DFT results

DFT (PBEsol) predicts that a neutral V_Al center in tetragonal NbCo9Al2 (P4/mmm, #123) (48-atom simulation cell) has a mean outward shift of the defect site's first shell of neighbours of -0.086 Å and a largest shift of a host atom of 0.117 Å. r²SCAN+SOC predicts that the tetragonal Rh4CuAl5 (101) surface (P4/mmm, #123) (11.6 Å thin film) (remark: doubtful: it includes the strain energy of another functional's geometry) has a surface energy of 2.64 J/m2. DFT (PBEsol) gives a P_O center (site 3 of 3) in triclinic Y3BiO3 (P-1, #2) (on 1 of 12 sublattice sites) a substitution energy of 3.95 eV. hybrid DFT (HSE06) gives the Heusler TiPd2Sn (110) surface (4.5 Å thin film) a work function of 4.15 eV. hybrid DFT (HSE06) predicts that a neutral Zr_Mg center (site 1 of 2) in rhombohedral Mg4ZrNb3N8 (R-3m, #166) (32-atom supercell, elemental reference states) (remark: doubtful: it includes the strain energy of another functional's geometry) has a defect formation energy of -1.63 eV. CAM-B3LYP predicts that a W_Cd center in CdTe (on 1 of 16 sublattice sites) (remark: doubtful: the k-mesh, or the interpolation on it, may be too coarse) has a net spin moment of the cell of 2 μB and a largest spin moment on one atom of 1.516 μB. DFT (r2SCAN) predicts that the hexagonal YCuIn (10-10) surface (P-62m, #189) (12.9 Å thin film) has a work function of 3.32 eV. DFT (r2SCAN) predicts that a neutral Tl vacancy (site 1 of 2) in ScTl2BiS4 (P2/m) (32-atom cell, from the pure elements) has a defect formation energy of 1.32 eV.